Crystal	Symmetry	Functional	Remark	Result	measured
ScTiS₃	R3̄	r2SCAN meta-GGA	the magnetic order is undecided	maximum local moment m_max 0.56 μ_B; μ_0M_s 0.00 T	-
MgMn₄S₅	I4/mmm	r2SCAN meta-GGA	-	maximum local moment m_max 4.31 μ_B; μ_0M_s 0.00 T; E(lowest non-FM order) − E(FM) -106 meV per magnetic atom	-
Cr₂O₃F	Pmn2₁	r2SCAN meta-GGA	the magnetic order is undecided	maximum local moment m_max 2.20 μ_B; μ_0M_s 0.98 T; E(lowest non-FM order) − E(FM) 1 meV per magnetic atom	-
lepidocrocite (FeO(OH))	Cmc2₁	r2SCAN+rVV10	-	maximum local moment m_max 3.81 μ_B; μ_0M_s 0.00 T; E(lowest non-FM order) − E(FM) -178 meV per magnetic atom	FeO(OH) (goethite, Pnma): ordered moment = 3.8 μB (for Fe); FeO(OH) (α, goethite, Pnma): saturation magnetisation = 0.0025 T (298 K, approximate, weak ferromagnetism of antiferromagnet)
V₂MnFe₆Al₃	Immm	r2SCAN meta-GGA	-	maximum local moment m_max 2.61 μ_B; μ_0M_s 0.00 T; E(lowest non-FM order) − E(FM) -23 meV per magnetic atom	-